DFT results

| crystal | space group | functional | shear modulus (Hill average) [GPa] | Young's modulus (Hill average) [GPa] | elastic constant C11 [GPa] | elastic constant C12 [GPa] | elastic constant C44 [GPa] | Poisson's ratio (Hill average) |
|---|---|---|---|---|---|---|---|---|
| cubic Ba2ZrSnO6 | Fm-3m, cubic | rigid-ion Morse (force field) | 96.30 | 242.0 | 307.7 | 94.43 | 89.98 | 0.256 |